Calculations on the aqueous reaction HF + SiF2(OH)(NHSiH3) → SiH3(NH2) + SiF3(OH) (undissociated molecules at 1 mol/L in pure water, no explicit solvent) with ωB97M-V/SMD//B3LYP-D4 (remark: checked against only a few measurements; the continuum hydrates HF too weakly) yield a Gibbs energy of reaction at 25 °C of -52.2 kJ/mol and an electronic energy of reaction of -46.9 kJ/mol.
Calculations on the reaction H3PO4 + Ge(OH)2(GeH3)2 → P(O)(OH)2(OGe(OH)2(GeH3)) + GeH4 in aqueous solution (pure water as a continuum only, non-dissociated solutes at 1 mol/L) with ωB97M-V/C-PCM//B3LYP-D4 (remark: checked against only a few measurements) yield a Gibbs energy of reaction at 25 °C of -33.0 kJ/mol.
With LC-ωPBE-D3(BJ)/SMD//B3LYP-D4, we obtain for the aqueous reaction CH6O6Si4 (SMILES C[Si]12O[SiH]3O[SiH](O[SiH](O3)O1)O2) + HF → CH7FO6Si4 (SMILES C[Si]1(F)O[SiH]2O[SiH](O)O[SiH](O2)O1) (pure water as a continuum only, non-dissociated solutes at 1 mol/L) (remark: checked against only a few measurements; the continuum hydrates HF too weakly) a Gibbs energy of reaction at 25 °C of -71.8 kJ/mol.
Calculations on the aqueous reaction with reactants HF and SiH3Cl and products HCl and SiH3F (pure water as a continuum only, non-dissociated solutes at 1 mol/L) with LC-ωPBE-D3(BJ)/SMD//B3LYP-D4 (remark: checked against only a few measurements; the continuum hydrates HF too weakly) yield a Gibbs energy of reaction at 25 °C of -24.1 kJ/mol.
Calculations on the aqueous reaction with reactants CH3C(O)OOH and SiH(OSiH3)3 and products CH3COOH and Si(OH)(OSiH3)3 (pure water as a continuum only, non-dissociated solutes at 1 mol/L) with r²SCAN-D4/SMD//B3LYP-D4 (remark: checked against only a few measurements) yield a Gibbs energy of reaction at 25 °C of -435.1 kJ/mol.
With r²SCAN-D4/SMD//B3LYP-D4, we obtain for the aqueous reaction HF + C3H12O2Si3 (SMILES O[Si]1(O)C[SiH2]C[SiH2]C1) → SiF(OH)2(CH2SiH2CH2SiH2CH3) (undissociated molecules at 1 mol/L in pure water, no explicit solvent) (remark: checked against only a few measurements; the continuum hydrates HF too weakly) a Gibbs energy of reaction at 25 °C of -115.4 kJ/mol.
Calculations on the aqueous NH3 + Ge(OH)3(OGe(OH)3) reaction that gives Ge(OH)3(NH2) + Ge(OH)4 (pure water as a continuum only, non-dissociated solutes at 1 mol/L) with DLPNO-CCSD(T)/CBS//B3LYP-D4 plus ωB97M-V/SMD solvation (remark: checked against only a few measurements) yield a Gibbs energy of reaction at 25 °C of 14.8 kJ/mol.
Calculations on the aqueous reaction with reactants HF and Si(OH)3(CH2SiH3) and products SiH3(CH3) and SiF(OH)3 (pure water as a continuum only, non-dissociated solutes at 1 mol/L) with PBE0-D3(BJ)/SMD//B3LYP-D4 (remark: checked against only a few measurements; the continuum hydrates HF too weakly) yield a Gibbs energy of reaction at 25 °C of -123.0 kJ/mol.